Computed values

- hexagonal La2O3, Y_La–Ge_La pair, charge -3, atom: Ge with 2 O at 1.99 to 2.09 Å and 1 La at 3.17 Å, part of the defect: HSE06 ΔSCF on r²SCAN geometries (remark: such values missed their lab check) core-level Ge 2p binding-energy shift (relative to Ge on La's site at charge +1) -2.98 eV
- near-interfacial O_i defect in an a-Al2O3/a-In3GaZn2O8 stack, interface 1, 0.3 Å into a-Al2O3, charge 0: bonded to 3 Al, charge -2: bonded to 3 Al + 1 In: HISS (remark: one site in one model; the defect moves or rebonds away from this site; the same calculation in HSE06 missed its lab check) transition level above valence band of amorphous In3GaZn2O8 (0/-2) 2.61 eV